Simulation summary

SCAN+rVV10 run on ReMnB8 in P2/m finished: energy of formation = -0.1 eV/atom
PET-OMAD-S (machine-learned potential) run on AgHg2AlSe2S2 in P1 finished: energy of formation = -0.4 eV/atom
LAK run on CuAu3 in I4/mmm (remark: doubtful: it includes the strain energy of another functional's geometry) finished: energy of formation = 0.0 eV/atom; vs measured: CuAu3 (phase not stated): formation enthalpy -16.1 kJ/mol (298 K)
hybrid DFT (HSE06) run on Au7Cr3 in C2/m (remark: not the ground state; doubtful: it includes the strain energy of another functional's geometry) finished: energy of formation = -0.1 eV/atom
PET-OMat-S (machine-learned potential) run on AuPt5 in P4/mmm finished: energy of formation = 0.0 eV/atom
DFT-PBEsol run on YGaF6 in Fm-3m finished: energy of formation = -3.4 eV/atom
r²SCAN+rVV10 run on Al6CuNi3 in P3m1 (remark: doubtful: it includes the strain energy of another functional's geometry) finished: energy of formation = -0.6 eV/atom
vdW-DF-cx run on Pt5Mo3 in Pbam (remark: doubtful: it includes the strain energy of another functional's geometry) finished: energy of formation = -0.2 eV/atom
hybrid DFT (HSE06) run on PbMg6O8 in Fm-3m finished: energy of formation = -2.3 eV/atom
DFT (r2SCAN) run on CaPd3Si2 in P6/mmm finished: energy of formation = -0.8 eV/atom
SCAN run on MgPd3 in I4/mmm (remark: doubtful: it includes the strain energy of another functional's geometry) finished: energy of formation = -0.5 eV/atom
RPA@r²SCAN run on Mo3W2Ta4 in P-3m1 finished: energy of formation = -0.1 eV/atom